DFT results

compound, space group, case, functional, remark, result
Ga₂PdLi, #225, at the r2SCAN equilibrium geometry, PBEsol + Boltzmann transport with a constant mean free path, the same calculation in r2SCAN missed its lab check, apparent carrier concentration from the magnitude of the mean Hall coefficient at 295 K 7.78 ×10²² cm⁻³; Hall mobility per nm of mean free path at 295 K 0.730 cm² V⁻¹ s⁻¹
CrB-type scandium monosilicide, -, -, DFT (PBEsol), not checked against measurements, "ρ₀λ product along a (constant mean free path approximation) 39.4 ×10⁻¹⁶ Ω m²; ρλ along the b axis at constant λ 28.3 ×10⁻¹⁶ Ω m²; ρ₀λ product along c (constant mean free path approximation) 6.83 ×10⁻¹⁶ Ω m²; (ρ₀λ)_avg, average over transport directions, constant mean free path 14.5 ×10⁻¹⁶ Ω m²"